## OH-terminated amorphous SiO2 (4.1 OH nm⁻²), reaction O-H* + Ru(tmm)(CO)3 → O-Ru(CO)3(tmm·H)* (Ru(tmm)(CO)3 = tricarbonyl(trimethylenemethane)ruthenium) at a full inhibitor layer of (dimethylamino)trimethylsilane (bound by SiMe3(NMe2) + H* → SiC3H9* + C2H7N; 2.8 per nm²), supercell area 1.45 nm², p_gas = 10 Pa
transition-state theory on HSE06-D3(BJ)//r2SCAN+rVV10 results
remark: not checked against measurements; an unconfirmed saddle; one patch of a glass that a learned potential made; the slab has a lower form; with estimated vibrations
Arrhenius parameter Ea for the rate constant from the adsorbed state at 250 °C: 3.00 eV
base-10 logarithm of the unimolecular rate constant from the adsorbed state in s⁻¹ at 250 °C: -17.0
log10(k_rev/s⁻¹) at 250 °C: 5.6
log10 of the site-normalised forward rate (s⁻¹) at 250 °C, reverse step neglected: -26.0

## OH-terminated amorphous Al2O3 (7.2 OH nm⁻²), reaction O-H* + BuCHCH2 → O-(BuCHCH2·H)* (BuCHCH2 = 1-hexene), supercell area 1.11 nm², p_gas = 10 Pa
transition-state theory on ωB97M-V//r2SCAN+rVV10 results
remark: r2SCAN+rVV10 missed its lab check on sticking probabilities; one patch of a glass that a learned potential made; the slab has a lower form
Arrhenius parameter Ea for the rate constant from the adsorbed state at 250 °C: 1.71 eV
base-10 logarithm of the unimolecular rate constant from the adsorbed state in s⁻¹ at 250 °C: -6.0
log10(k_rev/s⁻¹) at 250 °C: -5.1
log10 of the site-normalised forward rate (s⁻¹) at 250 °C, reverse step neglected: -11.9

## amorphous Si3N4 with 4.3 NH2 and 4.3 NH per nm², reaction N-H* + WCl5 → N-WCl4* + HCl at a full inhibitor layer of acetic acid (bound by AcOH + NH2* → C2H3O2* + NH3; 4.3 per nm²), less one molecule per cell,, 1.16 nm² cell, gas at 10 Pa
transition-state theory on r2SCAN+rVV10 results
remark: not checked against measurements; an unconfirmed saddle; its edge-sharing tetrahedra may be unusually reactive; one patch of a glass that a learned potential made; the slab has a lower form; with estimated vibrations
Arrhenius parameter Ea for the rate constant from the adsorbed state at 400 °C: 1.49 eV
log10 of the pre-exponential factor for the reaction from the adsorbed state in s⁻¹ at 400 °C: 13.2
base-10 logarithm of the unimolecular rate constant from the adsorbed state in s⁻¹ at 400 °C: 2.1
log10 of the fraction of impinging molecules that react at 400 °C: -6.2

## amorphous TiO2 with 4.1 OH per nm², reaction O-H* + Ru(EtCp)(NC4H4) → O-Ru(EtCp)* + pyrrole (Ru(EtCp)(NC4H4) = (ethylcyclopentadienyl)(pyrrolyl)ruthenium), 1.46 nm² cell, gas at 10 Pa
transition-state theory on r2SCAN+rVV10 results
remark: this method missed its lab check on sticking probabilities; one patch of a glass that a learned potential made; with estimated vibrations
Arrhenius parameter Ea for the rate constant from the adsorbed state at 250 °C: 1.03 eV
log10 of the pre-exponential factor for the reaction from the adsorbed state in s⁻¹ at 250 °C: 13.2
base-10 logarithm of the unimolecular rate constant from the adsorbed state in s⁻¹ at 250 °C: 3.3
log10(k_rev/s⁻¹) at 250 °C: 6.3
log10 of the fraction of impinging molecules that react at 250 °C: -0.2

## bare (0001) face of ruthenium, reaction Ru(EtCp)(NC4H4) → C11H12NRu* + H* (by C-H scission; Ru(EtCp)(NC4H4) = (ethylcyclopentadienyl)(pyrrolyl)ruthenium), supercell area 1.01 nm², p_gas = 10 Pa
transition-state theory on r2SCAN+rVV10 results
remark: this method missed its lab check on sticking probabilities; crowded by its periodic images; the adsorbed molecule has a nearly broken bond; with estimated vibrations
Arrhenius parameter Ea for the rate constant from the adsorbed state at 250 °C: 0.77 eV
log10 of the pre-exponential factor for the reaction from the adsorbed state in s⁻¹ at 250 °C: 13.3
base-10 logarithm of the unimolecular rate constant from the adsorbed state in s⁻¹ at 250 °C: 5.9

## amorphous HfO2 with 6.7 OH per nm², reaction O-H* + Hf(OtBu)4 → O-Hf(OtBu)3* + tBuOH (Hf(OtBu)4 = tetrakis(tert-butoxo)hafnium) at a full inhibitor layer of aniline (bound by aniline + OH* → C6H6N* + H2O; 4.2 per nm²), 1.19 nm² cell, gas at 10 Pa
transition-state theory on r2SCAN+rVV10 results
remark: not checked against measurements; a surface atom is drawn up, over an unknown barrier; an unconfirmed saddle; crowded by its periodic images; one patch of a glass that a learned potential made; with estimated vibrations
Arrhenius parameter Ea for the rate constant from the adsorbed state at 250 °C: 2.31 eV
log10 of the pre-exponential factor for the reaction from the adsorbed state in s⁻¹ at 250 °C: 8.8
base-10 logarithm of the unimolecular rate constant from the adsorbed state in s⁻¹ at 250 °C: -13.5

## bare (110) face of molybdenum, reaction MoCp2H2 → MoH(C5H5)2* + H* (MoCp2H2 = bis(cyclopentadienyl)dihydridomolybdenum) at a full inhibitor layer of acetic acid (bound by AcOH → C2H3O* + O* + ½ H2; 3.9 per nm²), supercell area 1.54 nm², p_gas = 10 Pa
transition-state theory on rev-vdW-DF2//r2SCAN+rVV10 results
remark: not checked against measurements; a higher saddle may lie on the way; a spectator ligand has slipped on or left its metal; with estimated vibrations
Arrhenius parameter Ea for the rate constant from the adsorbed state at 250 °C: 0.19 eV
base-10 logarithm of the unimolecular rate constant from the adsorbed state in s⁻¹ at 250 °C: 11.3
log10(k_rev/s⁻¹) at 250 °C: 8.9
log10 of the fraction of impinging molecules that react at 250 °C: -5.9

## bare (100) face of copper, reaction Hf(NEtMe)4 → Hf(NEtMe)3* + NEtMe* (Hf(NEtMe)4 = tetrakis(ethylmethylamido)hafnium), supercell area 1.01 nm², p_gas = 10 Pa
transition-state theory on r2SCAN+rVV10 results
remark: this method missed its lab check on sticking probabilities; crowded by its periodic images
Arrhenius parameter Ea for the rate constant from the adsorbed state at 250 °C: 0.43 eV
log10 of the pre-exponential factor for the reaction from the adsorbed state in s⁻¹ at 250 °C: 12.4
base-10 logarithm of the unimolecular rate constant from the adsorbed state in s⁻¹ at 250 °C: 8.3
log10(k_rev/s⁻¹) at 250 °C: 4.4
log10 of the site-normalised forward rate (s⁻¹) at 250 °C, reverse step neglected: 4.1